When Gd,Ta-codoped polar orthorhombic HfO2 (Pca2₁) with 3.12% Gd and 3.12% Ta on the cation sites (stress-free, one quasi-random Hf30GdTaO64 cell, lowest unconstrained path found for polarization reversal in 32 formula units) is calculated with r²SCAN+rVV10 (remark: not checked against measurements), the ferroelectric switching barrier is 58.6 meV per formula unit.
When polar orthorhombic (space group No. 29) HfO2 with Sn on 3.12% of cation sites and uncompensated V_O on 3.12% of the O sublattice (stress-free, one quasi-random Hf31SnO62 cell, uniform polarization reversal with oxygen crossing the cation planes, through Pbcm) is calculated with HSE06 on r²SCAN+rVV10 geometries (remark: not checked against measurements), the ferroelectric switching barrier is 197.9 meV per formula unit.
When ZrO2:Ti (Pca2₁, Ti on 6.25% of cation sites) ((111) film at +2% biaxial strain, one quasi-random Zr30Ti2O64 cell, lowest unconstrained path found for polarization reversal in 32 formula units) is calculated with DFT-PBEsol (remark: not checked against measurements), the ferroelectric switching barrier is 14.1 meV per formula unit.
When Pca2₁ ZrO2 with 6.25% Gd on cation sites, compensated by vacancies on 1.56% of O sites (stress-free, one quasi-random Zr30Gd2O63 cell, lowest unconstrained path found for polarization reversal in 32 formula units) is calculated with HSE06 on r²SCAN+rVV10 geometries (remark: not checked against measurements), the ferroelectric switching barrier is 15.1 meV per formula unit.
We ran DFT-PBEsol on HfO2:Si (Pca2₁, Si on 6.25% of cation sites) (stress-free, one quasi-random Hf30Si2O64 cell, uniform polarization reversal through the tetragonal structure) (remark: not checked against measurements; the tetragonal structure is distorted) and found that its ferroelectric switching barrier is 36.6 meV per formula unit, its relative energy of the reversed state (initial state = 0, dopants not redistributed) is 8.6 meV per formula unit and its half the switched polarization along c is 43.6 μC/cm².
We ran r²SCAN+rVV10 on Pca2₁ Hf0.5Zr0.5O2 with 6.25% La on cation sites, compensated by vacancies on 1.56% of O sites ((001) film at 0% biaxial strain, one quasi-random Hf15Zr15La2O63 cell, uniform polarization reversal through the tetragonal structure) (remark: not checked against measurements; the tetragonal structure is distorted) and found that its ferroelectric switching barrier is 56.8 meV per formula unit, its relative energy of the reversed state (initial state = 0, dopants not redistributed) is 42.7 meV per formula unit and its half the switched polarization along c is 46.7 μC/cm².
When Pca2₁ HfO2 with 3.12% Mg on cation sites, compensated by vacancies on 1.56% of O sites ((001) film at +1% biaxial strain, one quasi-random Hf31MgO63 cell, uniform polarization reversal with the polar and spacer layers swapping roles) is calculated with r²SCAN+rVV10 (remark: not checked against measurements), the ferroelectric switching barrier is 41.9 meV per formula unit, the relative energy of the reversed state (initial state = 0, dopants not redistributed) is 14.0 meV per formula unit and the half the switched polarization along c is 47.8 μC/cm².
We ran HSE06 on r²SCAN+rVV10 geometries on wurtzite AlN with Mg on 4.17% of the cation sites and Hf on 4.17% of the cation sites (stress-free, one quasi-random Al44Mg2Hf2N48 cell, uniform polarization reversal through the layered hexagonal structure) (remark: not checked against measurements) and found that its ferroelectric switching barrier is 186.3 meV per formula unit.
We ran DFT (LDA) on wurtzite GaN containing 41.7 at.% lutetium relative to total cations (stress-free, one quasi-random Ga28Lu20N48 cell, uniform polarization reversal through the layered hexagonal structure) (remark: not checked against measurements) and found that its ferroelectric switching barrier is 163.9 meV per formula unit, its relative energy of the reversed state (initial state = 0, dopants not redistributed) is -4.6 meV per formula unit and its half the switched polarization along c is 108.4 μC/cm².
When polar orthorhombic (Pca21) Hf0.5Zr0.5O2 with Ca on 6.25% of the cation sites and compensating vacancies on 3.12% of the O sites (stress-free, one quasi-random Hf15Zr15Ca2O62 cell, uniform polarization reversal with oxygen crossing the cation planes, through Pbcm) is calculated with DFT (LDA) (remark: not checked against measurements), the ferroelectric switching barrier is 142.4 meV per formula unit, the relative energy of the reversed state (initial state = 0, dopants not redistributed) is 1.1 meV per formula unit and the half the switched polarization along c is 64.2 μC/cm².
When wurtzite Ga0.75Sc0.25N with Gd on 12.5% of the cation sites (stress-free, one quasi-random Ga30Sc12Gd6N48 cell, uniform polarization reversal through the layered hexagonal structure) is calculated with HSE06 on r²SCAN+rVV10 geometries (remark: not checked against measurements), the ferroelectric switching barrier is 207.9 meV per formula unit.
When wurtzite AlN with Sc on 41.7% of the cation sites, with the dopants filling whole columns along c (stress-free, Al28Sc20N48 cell, lowest unconstrained path found for polarization reversal in 48 formula units) is calculated with DFT-PBEsol (remark: not checked against measurements), the ferroelectric switching barrier is 38.0 meV per formula unit.
We ran DFT-PBEsol on wurtzite GaN containing 16.7 at.% neodymium relative to total cations (stress-free, one quasi-random Ga40Nd8N48 cell, lowest unconstrained path found for polarization reversal in 48 formula units) (remark: not checked against measurements) and found that its ferroelectric switching barrier is 79.2 meV per formula unit.
We ran r²SCAN+rVV10 on ZrO2:Te (Pca2₁, Te on 12.5% of cation sites) (stress-free, one quasi-random Zr28Te4O64 cell, uniform polarization reversal through the tetragonal structure) (remark: not checked against measurements; the tetragonal structure is distorted) and found that its ferroelectric switching barrier is 101.5 meV per formula unit, its relative energy of the reversed state (initial state = 0, dopants not redistributed) is 1.2 meV per formula unit and its half the switched polarization along c is 43.8 μC/cm².
When Pca2₁ ZrO2 with 6.25% Gd on cation sites, compensated by vacancies on 1.56% of O sites ((111) film at 0% biaxial strain, one quasi-random Zr30Gd2O63 cell, uniform polarization reversal with oxygen crossing the cation planes, through Pbcm) is calculated with DFT (r2SCAN) (remark: not checked against measurements), the ferroelectric switching barrier is 158.3 meV per formula unit, the relative energy of the reversed state (initial state = 0, dopants not redistributed) is 16.1 meV per formula unit and the half the switched polarization along c is 68.5 μC/cm².
We ran DFT (r2SCAN) on Ta/N co-substituted polar orthorhombic ZrO2, Ta at 12.5% of the cation sublattice and N at 6.25% of the anion sublattice (stress-free, one quasi-random Zr28Ta4O60N4 cell, uniform polarization reversal with the polar and spacer layers swapping roles) (remark: not checked against measurements; another path to the same state is lower) and found that its ferroelectric switching barrier is 64.5 meV per formula unit.
When ZrO2:Ge (Pca2₁, Ge on 6.25% of cation sites) ((001) film at -2% biaxial strain, one quasi-random Zr30Ge2O64 cell, uniform polarization reversal with oxygen crossing the cation planes, through Pbcm) is calculated with DFT-PBEsol (remark: not checked against measurements), the ferroelectric switching barrier is 121.3 meV per formula unit, the relative energy of the reversed state (initial state = 0, dopants not redistributed) is 0.4 meV per formula unit and the half the switched polarization along c is 73.4 μC/cm².
When ferroelectric orthorhombic (Pca2_1) HfO2 with 4.69% uncompensated oxygen vacancies (per O site) (stress-free, Hf32O61 cell, uniform polarization reversal through the tetragonal structure) is calculated with DFT (r2SCAN) (remark: not checked against measurements), the ferroelectric switching barrier is 77.4 meV per formula unit, the relative energy of the reversed state (initial state = 0, dopants not redistributed) is 0.0 meV per formula unit and the half the switched polarization along c is 53.9 μC/cm².
We ran DFT-PBEsol on wurtzite AlN with Sc on 50% of the cation sites, with the dopants confined to every second basal plane (stress-free, Al24Sc24N48 cell, uniform polarization reversal through the layered hexagonal structure) (remark: not checked against measurements) and found that its ferroelectric switching barrier is 40.6 meV per formula unit and its relative energy of the reversed state (initial state = 0, dopants not redistributed) is 0.0 meV per formula unit.
When Hf0.5Zr0.5O2:Ce (Pca2₁, Ce on 6.25% of cation sites) ((111) film at +3% biaxial strain, one quasi-random Hf15Zr15Ce2O64 cell, uniform polarization reversal through the tetragonal structure) is calculated with DFT (r2SCAN) (remark: not checked against measurements; the tetragonal structure is no minimum here, so the path may pass by others), the ferroelectric switching barrier is 17.2 meV per formula unit, the relative energy of the reversed state (initial state = 0, dopants not redistributed) is -9.6 meV per formula unit and the half the switched polarization along c is 37.0 μC/cm².
We ran HSE06 on r²SCAN+rVV10 geometries on wurtzite Ga0.75Sc0.25N with Al on 16.7% of the cation sites (stress-free, one quasi-random Ga28Sc12Al8N48 cell, lowest unconstrained path found for polarization reversal in 48 formula units) (remark: not checked against measurements) and found that its ferroelectric switching barrier is 83.3 meV per formula unit.
When polar orthorhombic (Pca21) ZrO2 with Nb on 3.12% of the cation sites and N on 1.56% of the anion sites (stress-free, one quasi-random Zr31NbO63N cell, lowest unconstrained path found for polarization reversal in 32 formula units) is calculated with DFT-PBEsol (remark: not checked against measurements; its saddle is one of uniform reversal), the ferroelectric switching barrier is 38.7 meV per formula unit.
When polar o-ZrO2 (Pca21) with 12.5% Y on the cation sublattice, 3.12% compensating vacancies on the O sublattice and sequential dopant filling of neighboring cation planes normal to the a axis (stress-free, Zr28Y4O62 cell, uniform polarization reversal with oxygen crossing the cation planes, through Pbcm) is calculated with DFT (LDA) (remark: not checked against measurements; the polar phase is strongly distorted; includes an atom's hop to another site), the ferroelectric switching barrier is 150.7 meV per formula unit, the relative energy of the reversed state (initial state = 0, dopants not redistributed) is 15.0 meV per formula unit and the half the switched polarization along c is 70.4 μC/cm².
When wurtzite Ga0.75Sc0.25N with Y on 2.08% of the cation sites (stress-free, one quasi-random Ga35Sc12YN48 cell, lowest unconstrained path found for polarization reversal in 48 formula units) is calculated with HSE06 on r²SCAN+rVV10 geometries (remark: not checked against measurements), the ferroelectric switching barrier is 86.1 meV per formula unit.
When Hf0.5Zr0.5O2 (polar orthorhombic, Pca2_1) co-doped with La on 6.25% and Ge on 3.12% of cation sites, with charge-compensating vacancies on 1.56% of the O sublattice (stress-free, one quasi-random Zr15Hf14La2GeO63 cell, uniform polarization reversal with oxygen crossing the cation planes, through Pbcm) is calculated with DFT-PBEsol (remark: not checked against measurements), the ferroelectric switching barrier is 139.8 meV per formula unit, the relative energy of the reversed state (initial state = 0, dopants not redistributed) is 30.7 meV per formula unit and the half the switched polarization along c is 69.3 μC/cm².
When wurtzite AlN containing 4.17 at.% boron relative to total cations ((0001) film at +1% biaxial strain, one quasi-random Al46B2N48 cell, uniform polarization reversal through the layered hexagonal structure) is calculated with DFT (LDA) (remark: not checked against measurements), the ferroelectric switching barrier is 334.0 meV per formula unit and the relative energy of the reversed state (initial state = 0, dopants not redistributed) is 0.0 meV per formula unit.
We ran DFT-PBEsol on Pca2₁ HfO2 ((011) film at -1% biaxial strain, uniform polarization reversal with the polar and spacer layers swapping roles) (remark: not checked against measurements) and found that its ferroelectric switching barrier is 77.2 meV per formula unit and its half the switched polarization along c is 56.5 μC/cm².
When Pca2₁ ZrO2 with 6.25% Y on cation sites, compensated by vacancies on 1.56% of O sites ((001) film at 0% biaxial strain, one quasi-random Zr30Y2O63 cell, uniform polarization reversal with oxygen crossing the cation planes, through Pbcm) is calculated with DFT (LDA) (remark: not checked against measurements), the ferroelectric switching barrier is 137.1 meV per formula unit, the relative energy of the reversed state (initial state = 0, dopants not redistributed) is 2.2 meV per formula unit and the half the switched polarization along c is 66.8 μC/cm².
When Pca2₁ Hf0.5Zr0.5O2 with 6.25% Ga on cation sites, compensated by vacancies on 1.56% of O sites ((111) film at -1% biaxial strain, one quasi-random Hf15Zr15Ga2O63 cell, uniform polarization reversal with oxygen crossing the cation planes, through Pbcm) is calculated with DFT (r2SCAN) (remark: not checked against measurements), the ferroelectric switching barrier is 146.6 meV per formula unit, the relative energy of the reversed state (initial state = 0, dopants not redistributed) is 6.3 meV per formula unit and the half the switched polarization along c is 72.4 μC/cm².
When polar orthorhombic (Pca21) Hf0.5Zr0.5O2 with In on 12.5% of the cation sites and Ta on 12.5% of the cation sites (stress-free, one quasi-random Hf12Zr12In4Ta4O64 cell, uniform polarization reversal with oxygen crossing the cation planes, through Pbcm) is calculated with DFT (r2SCAN) (remark: not checked against measurements), the ferroelectric switching barrier is 151.7 meV per formula unit, the relative energy of the reversed state (initial state = 0, dopants not redistributed) is 1.9 meV per formula unit and the half the switched polarization along c is 70.1 μC/cm².
We ran DFT (r2SCAN) on Pca2₁ ZrO2 with 6.25% Mn on cation sites, compensated by vacancies on 3.12% of O sites (stress-free, one quasi-random Zr30Mn2O62 cell, lowest unconstrained path found for polarization reversal in 32 formula units) (remark: not checked against measurements; its saddle is one of uniform reversal) and found that its ferroelectric switching barrier is 24.5 meV per formula unit.
When wurtzite ZnO containing 4.17 at.% beryllium relative to total cations (stress-free, one quasi-random Zn46Be2O48 cell, lowest unconstrained path found for polarization reversal in 48 formula units) is calculated with r²SCAN+rVV10 (remark: not checked against measurements), the ferroelectric switching barrier is 62.0 meV per formula unit.